Computed values

## L10 NiPd
DFT-PBEsol results
density of states within about 0.2 eV of the Fermi level: 1.605 states/eV per atom
mean Fermi velocity: 2.848 10⁵ m/s
spin polarisation near the Fermi level: -74.95 %
largest spin moment on one atom: 0.801 μB

## Zr₂GeN (space group P6₃/mmc, no. 194)
DFT-PBEsol results
density of states within about 0.2 eV of the Fermi level: 0.404 states/eV per atom
shear modulus (Hill average): 84.54 GPa
Young's modulus (Hill average): 217.3 GPa
elastic constant C11: 247.8 GPa
elastic constant C12: 104.8 GPa
elastic constant C13: 137.8 GPa

## ZnSiAs₂ (space group R3m, no. 160), (112̄0)-plane biaxial strain: -1%
DFT-HSE06 results
density of states within about 0.2 eV of the Fermi level: 0.040 states/eV per atom
energy relative to the unstrained cell: 1.730 meV/atom
mean in-plane stress, positive in tension: -1.280 GPa

## TiRuW₂N₄ (space group Pmm2, no. 25)
DFT (LDA) results
density of states within about 0.2 eV of the Fermi level: 0.466 states/eV per atom

## SrRuO₃ (space group I4/mcm, no. 140), +2% strain along [001], no Poisson relaxation
DFT-r2SCAN results
density of states within about 0.2 eV of the Fermi level: 0.268 states/eV per atom
spin polarisation near the Fermi level: -81.99 %
largest spin moment on one atom: 1.264 μB
energy relative to the unstrained cell: 4.809 meV/atom
uniaxial stress, positive in tension: 6.059 GPa
observed: unstrained SrRuO3 (perovskite, Pnma): ordered moment = 1.4 μB (for Ru, neutron diffraction)

## WMoRh2 (space group Cmmm)
DFT-PBEsol results
density of states within about 0.2 eV of the Fermi level: 0.545 states/eV per atom
shear modulus (Hill average): 168.0 GPa
Young's modulus (Hill average): 427.0 GPa
Drude plasma energy (mean over directions): 7.216 eV
resistivity times mean free path, ρλ (mean over directions): 7.416 10⁻¹⁶ Ω m²
Poisson's ratio (Hill average): 0.270

## Sc₂ZnAl (space group Pmma, no. 51)
DFT-r2SCAN results
density of states within about 0.2 eV of the Fermi level: 0.622 states/eV per atom

## YB₂C₂ (space group P4/mbm, no. 127), cell parameters taken from LaB₂C₂
optB88-vdW results
density of states within about 0.2 eV of the Fermi level: 0.212 states/eV per atom